α-cristobalite SiO2(101) with 4.9 Q³ silanols/nm², Hf atom (in Cl3H2HfO3Si; bonded to O and 3 Cl, and to O of the surface) of the adsorbed product of the step Si-O-H* + HfCl4 → Si-O-HfCl3* + HCl (earlier: SiCl4 binds at O-H and loses Cl as HCl, then H2O replaces the grafted group's Cl with OH, releasing HCl (three times)), coverage 0.61 per nm²
functional: r2SCAN on r2SCAN+rVV10 geometries
remark: the product may have lower forms
ground-state QTAIM charge of Hf: 2.47 e
QTAIM charge of Hf in the presence of the core hole, including the hole's charge: 2.53 e
Bader electrons gained by the adsorbate upon core-hole creation (overestimates the charge transfer): 0.13

β-Si3N4 [P63/m], C on Si's site next to P on Si's site, charge 0, spin 1/2, about C1 symmetry, nucleus: Si with 4 N at 1.72 to 1.74 Å, 2.52 Å from the atom with the most spin
functional: HSE06
remark: the isotropic part lacks core polarization
isotropic ²⁹Si hyperfine parameter A_iso: -70.9 MHz
²⁹Si anisotropic HFCC A_aniso (A∥ = A_iso + 2A_aniso): -3.84 MHz

amorphous HfO2 with 6.7 OH per nm², surface Hf atom (bonded to 5 O, and to O of the adsorbate; 2.4 Å below the adsorbate-free surface's top heavy atom) beside reacted HCHO (turned into CH3O2 (with OH from the slab, on Hf)), coverage 0.84 per nm²
functional: r2SCAN+rVV10
remark: one small patch, and a learned potential made the glass; other products may be lower
shortest Hf-O bond distance: 1.99 Å
distance from Hf to its farthest bonded O neighbor: 2.25 Å
Hf–O bond length to the adsorbate: 2.19 Å

amorphous InGaZnO4 with a low mass density of 5.53 g cm⁻³, O atom (bonded to 3 In and 1 Ga; 2.96 Å from the defect) at interstitial H (charge +1; as a hydroxyl; nearest metals Ga at 2.3 Å, Ga at 2.3 Å, Zn at 2.5 Å, In at 2.9 Å and In at 3.0 Å)
functional: r2SCAN
remark: such values missed their lab check; a learned potential made the glass; includes a lasting rearrangement of the glass
¹⁷O NMR quadrupolar coupling parameter C_Q: -3.33 MHz
asymmetry η_Q of the quadrupole coupling tensor: 0.28